With DFT-r2SCAN, we obtain for Au₇Pd₅Ba (space group No. 44) a spectral reflectance R(λ) at 450 nm of 47 %, a spectral reflectance R(λ) at 550 nm of 50 %, a spectral reflectance R(λ) at 633 nm of 55 % and a spectral reflectance R(λ) at 650 nm of 56 %. With DFT-r2SCAN, we obtain for RhNb₂Si₂ (space group No. 12) a spectral reflectance R(λ) at 450 nm of 53 %, a spectral reflectance R(λ) at 550 nm of 53 %, a spectral reflectance R(λ) at 633 nm of 56 % and a spectral reflectance R(λ) at 650 nm of 55 %.